{"formula": "As-vacancy defect near the interface of pseudomorphically strained Al₀.₂₅Ga₀.₇₅As on GaAs(001)", "case": "2.1 Å into the Al0.25Ga0.75As from interface 1, at a site bonded to 1 Al + 3 Ga", "xc": "hybrid DFT (HSE06)", "remark": "one site in one model; a metastable level; not converged with the cell's size; this method missed its lab check; includes rebonding", "vertical trap level above E_V of GaAs, charge state 0 → -1 [eV]": 0.94, "lattice relaxation energy following the vertical 0 → -1 transition [eV]": 0.32, "vertical trap level above E_V of GaAs, charge state -1 → 0 [eV]": 0.34, "lattice relaxation energy following the vertical -1 → 0 transition [eV]": 0.28, "total mass-weighted displacement, 0/-1 [amu^½ Å]": 3.3}
{"formula": "a Ga vacancy near the interface of HfO2 on GaAs(110)", "case": "3.3 Å into the GaAs from interface 2, the lower (110) face of GaAs against HfO2, at a site bonded to 4 As", "xc": "hybrid DFT (HSE06)", "remark": "one site in one model; one charge is only metastable; the defect moves or rebonds away from this site; includes a wider rearrangement of the stack; not converged with the cell's size; this method missed its lab check; includes rebonding", "vertical trap level above E_V of GaAs, charge state +2 → +1 [eV]": 0.54, "lattice relaxation energy following the vertical +2 → +1 transition [eV]": 0.73, "total mass-weighted displacement, +2/+1 [amu^½ Å]": 27.1}
{"formula": "oxygen vacancy (V_O) close to the interface of gallium-terminated GaAs(001) with Al₂O₃", "case": "0.1 Å into the amorphous Al2O3 from interface 2, the lower cation-terminated (001) face of GaAs against Al2O3, at a site bonded to 1 Al + 2 Ga", "xc": "hybrid DFT (HSE06)", "remark": "one site in one model; one charge is only metastable; this method missed its lab check; includes rebonding", "vertical trap level above E_V of GaAs, charge state +1 → 0 [eV]": 0.67, "lattice relaxation energy following the vertical +1 → 0 transition [eV]": 0.92, "total mass-weighted displacement, +1/0 [amu^½ Å]": 5.5}